First-principles data

Ag2ZnGeSe4 (I-4) | LC-ωPBE | calculated widest gap near the Fermi level 6.174 eV | calculated gap between filled and empty levels 6.174 eV
ordered Zr₄Mo₀.₅W₀.₅Ge₃ (I-42m, tetragonal) | LDA | density of states within about 0.4 eV of the Fermi level 0.632 states/eV per atom
CoSn2 (I4/mcm) | r2SCAN | energy of formation 0.1 eV per atom
nickel monogermanide (P6/mmm, hexagonal), (10-10)-oriented surface, 14.3-Å-thick slab | LDA | work function 4.9 eV
Ca2HfO4 (Pbam), (100) surface, 8.5 Å film | vdW-DF-C09 | ionization potential 5.5 eV
ZrMnGa₅ (P4/mmm, tetragonal) | PBEsol | density of states within about 0.4 eV of the Fermi level 0.529 states/eV per atom | spin polarisation near the Fermi level -29.50 % | largest spin moment on one atom 1.066 μB
BaMg3 (Fm-3m) | r2SCAN | density of states within about 0.2 eV of the Fermi level 0.779 states/eV per atom
RbSrSb (P4/nmm, tetragonal), bismuth replacing antimony, 1 of 8 replaced | PBEsol | calculated widest gap near the Fermi level 1.101 eV | calculated gap between filled and empty levels 1.101 eV
ScSi (Pnma), Ga substituting for Si, 1 in 16 | AM05 | density of states within about 0.4 eV of the Fermi level 0.537 states/eV per atom
MgCd₂Zn₃Se₆ (Cm, monoclinic), gallium replacing cadmium (site 2 of 2), 1 of 6 replaced | PBEsol (remark: doubtful) | net spin moment of the cell 0.500 μB | largest spin moment on one atom 0.112 μB
Mg3Pb4S3Se4 (Cm), As substituting for Se (site 4 of 4), 1 in 12 | N12 (remark: doubtful: it includes the strain energy of another functional's geometry) | substitution energy 1.7 eV
Sc₂CoAl₈ (P4/mmm, tetragonal), neutral native aluminum interstitial, 33-atom supercell, elemental reference states | r²SCAN+rVV10 | defect formation energy 1.5 eV